DFT results

At the MGGAC level, the Va_O^{×} defect (next to 2 Cr and 1 Zr) in Cr2 O8 Ta1 Zr1 (Cmmm) (24-atom simulation cell) shows a density of states within about 0.4 eV of the Fermi level of 0.002 states/eV per atom, a net spin moment of the cell of 12 μB and a largest spin moment on one atom of 2.850 μB.
According to r2SCAN, Sn2 Ta1 (I4/mcm) has a density of states within about 0.4 eV of the Fermi level of 0.528 states/eV per atom.
At the LDA level, the Ag_Mo defect in Mo2GaC MAX phase (P63/mmc) (25% Ag doping) shows a density of states within about 0.4 eV of the Fermi level of 0.608 states/eV per atom.
At the r2SCAN+rVV10 level, the Va_Ta^{×} defect in Co1 Si1 Ta1 (Pnma) (24-atom simulation cell) shows a density of states within about 0.4 eV of the Fermi level of 0.571 states/eV per atom.
According to PBEsol, the Au_Hg defect (10-fold site) in Ba3 Hg10 In1 (C2/m) (site fraction 1/20) has a density of states within about 0.4 eV of the Fermi level of 0.500 states/eV per atom.
At the OFR2 level, B2 Ir3 Y1 (P6/mmm) shows a density of states within about 0.4 eV of the Fermi level of 0.328 states/eV per atom.
According to r2SCAN-L, In1 Ir2 O7 Y1 (Imma) has a density of states within about 0.4 eV of the Fermi level of 0.508 states/eV per atom and an energy of mixing from Y2Ir2O7 and In2Ir2O7 in the Fd-3m structure of -4.167 meV/atom.
At the HSE06 level, the Sn_C defect (site 6 of 8) in C8 Si5 W3 (Pm) (site fraction 1/16) (remark: doubtful: the cell isn't fully relaxed) shows a density of states within about 0.4 eV of the Fermi level of 0.165 states/eV per atom.
According to PBEsol, the Co_Fe defect (site 1 of 2) in Fe1 Ni2 (P-62m) (site fraction 1/9) has a density of states within about 0.4 eV of the Fermi level of 0.994 states/eV per atom, a spin polarisation near the Fermi level of -42.57 %, a net spin moment of the cell of 33.81 μB and a largest spin moment on one atom of 2.662 μB.
According to BLYP, the Ge_Si defect in Ru3 Si2 W1 (P4/mmm) (12.5% Ge doping) has a density of states within about 0.4 eV of the Fermi level of 0.451 states/eV per atom.
According to r2SCAN, Ge2 Nb2 Ti1 (P4/mbm) has a density of states within about 0.4 eV of the Fermi level of 0.375 states/eV per atom.
At the vdW-DF-C09 level, Al3 In1 La4 O4 (I4mm) shows a density of states within about 0.4 eV of the Fermi level of 0.443 states/eV per atom.
At the r2SCAN level, Al11 Cu2 Ga1 Ti2 (P1) (near configuration) shows a density of states within about 0.4 eV of the Fermi level of 0.316 states/eV per atom.
At the MS-B86bl level, a neutral C vacancy (next to 2 Hf and 4 Nb) in Hf4NbC2N3 (I4mm) (50-atom cell) shows a density of states within about 0.4 eV of the Fermi level of 0.293 states/eV per atom.
According to TASK, Cu substituting for Pt in Mg6PtGa2 (P-62m) (25% Cu) has a density of states within about 0.4 eV of the Fermi level of 0.305 states/eV per atom.
According to r2SCAN, a neutral Ti vacancy (site 3 of 3) in Ti3Nb2CN4 (I4mm) (50-atom cell) has a density of states within about 0.4 eV of the Fermi level of 0.367 states/eV per atom.
At the GFN1-xTB (tight binding) level, C4 Ge7 Si1 (P3m1) shows a density of states within about 0.4 eV of the Fermi level of 0.172 states/eV per atom.
According to HSE06, the Va_B^{×} defect in B2 Ba3 Rh7 (C2/m) (36-atom simulation cell) has a density of states within about 0.4 eV of the Fermi level of 0.489 states/eV per atom.
At the r2SCAN level, the Hg_Ti^{×} defect in Cd1 Hg2 Ti1 (P4/mmm) (32-atom simulation cell) shows a density of states within about 0.4 eV of the Fermi level of 0.545 states/eV per atom, a spin polarisation near the Fermi level of -0.16 % and a largest spin moment on one atom of 1.497 μB.
According to r2SCAN+rVV10, Co substituting for Pd (14-fold site) in MgYPd5P2 (P4/mmm) (1 in 20) has a density of states within about 0.4 eV of the Fermi level of 0.289 states/eV per atom, a spin polarisation near the Fermi level of -2.78 %, a net spin moment of the cell of 1.746 μB and a largest spin moment on one atom of 1.986 μB.
According to HSE06, the Zn_Fe defect in Fe2 P4 Sr1 (I4/mmm) (site fraction 1/8) has a density of states within about 0.4 eV of the Fermi level of 0.152 states/eV per atom, a spin polarisation near the Fermi level of 7.97 %, a net spin moment of the cell of 16.12 μB and a largest spin moment on one atom of 2.828 μB.
At the LDA level, the Al_Cu defect in hcp copper (doped at 1 in 36, biaxially strained by +1.5% in the (0001) plane) (remark: doubtful) shows a density of states within about 0.4 eV of the Fermi level of 0.316 states/eV per atom.
At the optB88-vdW level, Ge1 Si3 W2 (P21/m) shows a density of states within about 0.4 eV of the Fermi level of 0.151 states/eV per atom.
At the r2SCAN level, the Va_C^{×} defect in C1 Fe2 Ge2 La1 Y1 (Cm) (28-atom simulation cell) (remark: doubtful) shows a density of states within about 0.4 eV of the Fermi level of 0.510 states/eV per atom, a spin polarisation near the Fermi level of -10.72 %, a net spin moment of the cell of 5.406 μB and a largest spin moment on one atom of 2.924 μB.